Q: What does LAK on r2SCAN geometries give for an O atom (bonded to 1 In, 1 Ga and 1 Zn; to 1 In, 1 Ga and 2 Zn without the defect; 2.62 Å from the defect) at interstitial H (charge -1; as H on metal; nearest metals Zn at 1.6 Å, Zn at 1.7 Å, Ga at 2.7 Å, In at 2.9 Å and In at 3.3 Å) in a-InGaZnO4 obtained at a quenching rate of 3 K ps⁻¹ (remark: such values missed their lab check; a learned potential made the glass; usually not the lowest form at this charge)?
A: The nuclear quadrupole coupling constant C_Q of ¹⁷O is 5.03 MHz.

Task: estimate the r2SCAN result for GaAs (F-43m) with N on 6.25% of the As sites (1.4×10²¹ cm⁻³) (periodic array of neutral dopants, at the undoped r2SCAN lattice, no spin-orbit coupling) (remark: not checked against measurements).
Answer: position of the L conduction-band minimum relative to E_c before doping 0.411 eV

Q: What does ωB97M-V//r2SCAN+rVV10 give for Hf(OiPr)4 adsorbed on β-Si3N4(0001) with 6.0 F and 6.0 NH per nm² (coverage 0.67 per nm², intact) (remark: not checked against measurements; counts from the monomer, though the vapour can be largely dimers)?
A: The adsorption energy, defined as E(adsorbate/surface) − E(surface) − E(free adsorbate) is -1.30 eV.

Task: estimate the RPBE//rev-vdW-DF2 result for *CH2CN → *CHCN + *H over W(110).
Answer: activation energy (E_a) relative to the adsorbed reactant state 0.92 eV

Q: What does B2GP-PLYP-D3(BJ)//ωB97X-D3(BJ) give for the gas-phase dissociative ionization e⁻ + nBuSH → CH3CH2CH2CHSH⁺ + H + 2 e⁻ (parent molecule: 1-butanethiol) (remark: not checked against measurements)?
A: The thermochemical threshold at 0 K is 10.54 eV.

Task: estimate the r2SCAN result for an O atom (bonded to 1 In and 2 Ga; 3.29 Å from the defect) at interstitial H (charge -1; as H on metal; nearest metals In at 1.8 Å, In at 2.1 Å, Zn at 2.6 Å, Ga at 3.1 Å and In at 3.2 Å) in amorphous In-Ga-Zn oxide (In:Ga:Zn = 3:1:2) (remark: not checked against measurements; a learned potential made the glass; usually not the lowest form at this charge; without the cell's charged background, about 0.2 eV higher per unit of positive charge; with the core hole its sign may differ).
Answer: O 1s BE shift (initial state only) vs. mean O BE of the defect-free film 0.21 eV and ΔE_B(O 1s, initial state) with respect to the same site in the defect-free cell 0.09 eV

Task: estimate the PBE0-D3(BJ)/SMD//B3LYP-D4 with no outer waters and a literature proton hydration energy result for Zn(C6H4O2)(H2O)4(aq) = Zn(C6H4O2)(OH)(H2O)⁻ + 2 H2O + H⁺ (ligand, in any protonation state: catecholate) (remark: the same calculation in ωB97M-V/SMD missed its lab check; the method's mean absolute error on like measurements is 4.1 log units).
Answer: negative base-10 logarithm of the acid dissociation constant at 25 °C 7.6

Task: estimate the harmonic transition-state theory on rev-vdW-DF2 result for the reaction CCHCHCHCCHO* + O* → CCCHCHCCHO* + OH* on Mo(111) (remark: this method missed its lab check on barriers).
Answer: log10 of the forward rate constant in s⁻¹ at 200 °C, per site at unit coverages 2.5, log10 of the forward rate constant in s⁻¹ at 300 °C, per site at unit coverages 4.3, log10 of the forward rate constant in s⁻¹ at 400 °C, per site at unit coverages 5.6 and log10 of the site-normalized backward rate constant in s⁻¹ at unit coverages, 300 °C 3.3

Task: estimate the a collision-limit estimate on CCSD(T)//PBE0-D3(BJ) result for the gas-phase reaction InCl2(Me-amd) → InCl(Me-amd) + Cl (Me-amd: N,N'-dimethylacetamidinato) (remark: not checked against measurements).
Answer: common logarithm of an upper bound on the high-pressure-limit rate constant in s⁻¹ at 200 °C -26.1, common logarithm of an upper bound on the high-pressure-limit rate constant in s⁻¹ at 300 °C -18.5 and common logarithm of an upper bound on the high-pressure-limit rate constant in s⁻¹ at 400 °C -13.2

Task: estimate the RPBE result for Co(0001) with Ru on 1/4 of the lattice sites of the first layer (remark: the added element's arrangement is assumed).
Answer: d-band center of surface-layer Co relative to the Fermi level -1.37 eV and d-band center of surface-layer Ru relative to the Fermi level -1.28 eV

Q: What does r2SCAN+rVV10 + SOC give for S substituting for Pt in free-standing monolayer 1T-PtS2 (remark: such values missed their lab check)?
A: The (0/-) acceptor level above the valence band is 2.27 eV, the (0/-) acceptor level below the conduction band is -0.26 eV and the charge-state transition energy E(0/-1) on the absolute vacuum scale is -4.33 eV.

Task: estimate the RPBE on r2SCAN+rVV10 geometries result for one Ru atom on free-standing monolayer h-BN with a 21.8° tilt boundary of pentagons and heptagons, with N-N bonds (remark: not checked against measurements; the highest hop lies on one face, not in the crossing).
Answer: out-of-plane diffusion barrier across the sheet from the top side, from the landing site 0.94 eV and E_a for penetration of the sheet from below, from the landing site 2.28 eV

Task: estimate the LC-ωPBE-D3(BJ)/SMD//B3LYP-D4 result for the aqueous reaction H2O2 + SiF(OH)2(OSiH3) → SiF(OH)2(OOH) + SiH3(OH) (undissociated molecules at 1 mol/L in pure water, no explicit solvent) (remark: checked against only a few measurements).
Answer: Gibbs free energy of reaction at 25 °C 38.3 kJ mol⁻¹

Q: What does DD-RSH-CAM give for a Mg_B center in h-BN (remark: this method missed its lab check)?
A: The (+/0) donor level above the valence band is 1.68 eV, the (+/0) donor level below the conduction band is 5.05 eV, the (0/-) acceptor level above the valence band is 2.66 eV and the (0/-) acceptor level below the conduction band is 4.07 eV.

Q: What does PBE0-D3(BJ) give for the gas-phase reaction SiHEt3 → SiHEt2 + Et?
A: The bond dissociation enthalpy at 298 K is 346.4 kJ mol⁻¹ and the entropy of reaction at 298 K and 1 bar is 202 J/(mol K).

Q: What does rev-vdW-DF2 give for a supported Mo_2 cluster on bare α-MoO3(010) (lowest total energy among the structures sampled, no cluster-surface reaction) (remark: the same calculation in r2SCAN+rVV10 missed its lab check)?
A: The −E_form per atom of the adsorbed cluster, relative to isolated adatoms (positive = stable) is 0.62 eV, the energy to remove one atom from the cluster as an isolated adatom is 1.24 eV, the energy per atom above the bulk-metal reference is 0.71 eV and the E_b/n relative to isolated gas-phase atoms (positive = bound) is 6.05 eV.

Task: estimate the PBEsol result for the band of the antisymmetric C-H stretch of CH3 bonded to C (12 modes per cell) at the reacting site after the step O-H* + Mo(NtBu)2(NMe2)2 → O-Mo(NtBu)2(NMe2)* + HNMe2 on α-cristobalite SiO2(101) surface with 4.9 single silanol groups per nm² (A_cell = 1.6 nm²) (remark: not checked against measurements; the product may have lower forms).
Answer: IR intensity per cell from the dynamic dipole normal to the surface 30 km/mol

Task: estimate the r2SCAN result for a Zn atom (bonded to 5 O at 1.95 to 2.23 Å) in amorphous phase of In-Ga-Zn-O with 1:3:6 cation stoichiometry (melt-quench model no. 2, without defects) (remark: such values missed their lab check; a learned potential made the glass).
Answer: ⁶⁷Zn quadrupolar coupling constant C_Q 15.1 MHz and electric field gradient asymmetry parameter 0.61

Task: estimate the LAK on r2SCAN geometries result for a Ga atom (bonded to 4 O at 1.79 to 1.87 Å) in amorphous In-Ga-Zn oxide (In:Ga:Zn = 1:1:2) (defect-free, quenched sample 6) (remark: such values missed their lab check; a learned potential made the glass).
Answer: nuclear quadrupole coupling constant C_Q of ⁷¹Ga -16.9 MHz

Task: estimate the LAK result for a Ti vacancy in a stack of orthorhombic Hf0.5Zr0.5O2 between TiN(111) electrodes (in the electrode's outer plane at interface 1, at a site bonded to 3 N + 1 O + 1 Zr, 6.3×10¹³ per cm²) (remark: one site in one model; the defect moves or rebonds away from this site; includes another atom's leaving its site; includes a wider rearrangement of the stack; another form of the defect shifts it differently; the oxide holds a little charge at the Fermi level; only its sign was checked against measurements).
Answer: change in electron barrier height, ΔΦ_B,n (positive = higher EWF) 0.27 eV

Task: estimate the r2SCAN result for O trapped at a vacancy of Si in Mo3Si [Pm-3n] (O next to 4 Mo, one Mo atom moved from its own site to a site of Si).
Answer: nearest O–Mo separation 2.04 Å and off-centre distance of oxygen from the closest ideal molybdenum site (vacated) 1.21 Å

Task: estimate the r2SCAN+rVV10 result for wurtzite GaN with Zn on 8.33% of the cation sites and Ti on 8.33% of the cation sites ((0001) film at 0% biaxial strain, one quasi-random Ga40Zn4Ti4N48 cell) (remark: not checked against measurements).
Answer: electromechanical coupling coefficient k_t² 2.1 %

Task: estimate the r2SCAN result for cleavage along the (111) plane of ZnS [F-43m] (cleavage between adjacent Zn and S planes spaced 2.34 Å apart) (remark: on a k-mesh that may miss the band edges).
Answer: calculated band gap at a rigid opening of 0.15 Å 2.56 eV, calculated band gap at a rigid opening of 0.3 Å 2.31 eV, calculated band gap at a rigid opening of 0.45 Å 1.98 eV, calculated band gap at a rigid opening of 0.6 Å 1.62 eV, calculated band gap at a rigid opening of 0.8 Å 1.13 eV and calculated band gap at a rigid opening of 1.05 Å 0.57 eV

Q: What does PBE0-D3(BJ) give for gaseous TeHBr?
A: The μ is 1.44 D, the energy of the highest occupied molecular orbital is -6.58 eV, the calculated HOMO/LUMO gap, ΔE_H-L is 3.84 eV, the ZPE is 18.2 kJ mol⁻¹, the standard molar entropy at 298 K is 284 J/(mol K) and the harmonic frequency of the mode with the highest IR intensity is 2141 cm-1.

Q: What does rev-vdW-DF2//r2SCAN+rVV10 give for the reaction Ti(hfac)2* + Hhfac(g) → Ti(hfac)3* + H* (on O) at a top Ti atom (originally bonded to 5 O) on pristine rutile TiO2(110) (A = 1.15 nm² per surface cell) (remark: not checked against measurements; a state may be metastable; crowded by its periodic images; sensitive to the slab's thickness)?
A: The ligand-uptake reaction energy is -0.44 eV.

Q: What does B2GP-PLYP-D3(BJ)//ωB97X-D3(BJ) give for the gas-phase dissociative ionization e⁻ + (SiMeCl2)2 → CH3SiCl2SiCl2 + CH3⁺ + 2 e⁻ (parent molecule: 1,1,2,2-tetrachloro-1,2-dimethyldisilane) (remark: not checked against measurements)?
A: The thermochemical threshold at 0 K is 13.52 eV.

Task: estimate the HSE06 result for a W_Ga center in wurtzite GaN [P63mc] (each chemical potential set to the energy per atom of the pure element) (remark: a hybrid suits this metal reservoir poorly; not checked against measurements).
Answer: defect formation energy at mid-gap 2.29 eV, favoured charge state with the Fermi energy at the middle of the band gap 2 e, formation energy at the VBM for charge state +3 -2.38 eV, formation energy at the VBM for charge state +2 -0.92 eV and formation energy at the VBM for charge state +1 1.00 eV

Q: What does r2SCAN give for an O atom (bonded to 1 In and 3 Zn at 1.92 to 2.21 Å) in amorphous oxide of In and Zn in the atomic ratio 1:1 (melt-quench model no. 4, without defects) (remark: such values missed their lab check; a learned potential made the glass)?
A: The nuclear quadrupole coupling constant C_Q of ¹⁷O is 2.73 MHz and the electric field gradient asymmetry parameter is 0.19.

Q: What does r2SCAN give for O interstitial near the amorphous Al2O3/amorphous InGaZnO4 interface (0.8 Å into the amorphous InGaZnO4 from interface 1, bonded to 1 O at charge +2, bonded to 1 Al + 1 Ga + 1 Zn at charge -2) (remark: one site in one model; includes a wider rearrangement of the stack; the defect moves or rebonds away from this site; not converged with the cell's size; the same calculation in HSE06 missed its lab check)?
A: The effective correlation energy U_eff at charge state 0 is -0.17 eV and the effective correlation energy U_eff at charge state -1 is -0.29 eV.

Q: What does rev-vdW-DF2 give for CH3CH(CH3)CH(CH3)CH3 on Ru/Si-terminated RuSi(110) (CsCl prototype) (remark: this method missed its lab check on binding energies)?
A: The Gibbs free energy change on adsorption (harmonic) at 200 °C and 10 Pa is 0.60 eV, the Gibbs free energy change on adsorption (harmonic) at 300 °C and 10 Pa is 0.84 eV and the Gibbs free energy change on adsorption (harmonic) at 400 °C and 10 Pa is 1.09 eV.

Q: What does ωB97M-V//ωB97X-D3(BJ) give for the pre-reaction complex of the gas-phase addition WOF4 + N2H4 → W(NH2NH)(OH)F4 (spin singlet) (remark: not checked against measurements)?
A: The H − H(separated reactants) at 298 K is -78.9 kJ mol⁻¹.

Task: estimate the RPBE + transition-state theory with a kT/h prefactor result for a Si dangling bond (backed by two Si and one O) near the interface of SiO2 on Si(001) under 1.5% biaxial tension (0.7 Å into the Si from interface 2, total charge 0, reaction: Si• + H2 → Si-H + H) (remark: one path at one site in one model; the released atom ends up bonded, not free; the same calculation in HSE06 missed its lab check).
Answer: log10 k_f (k_f in s⁻¹, ZPE-corrected) at 125 °C 9.5, log10 k_f (k_f in s⁻¹, ZPE-corrected) at 400 °C 11.1, log10(k_rev/s⁻¹) with zero-point energy correction at 125 °C 9.0 and log10(k_rev/s⁻¹) with zero-point energy correction at 400 °C 10.9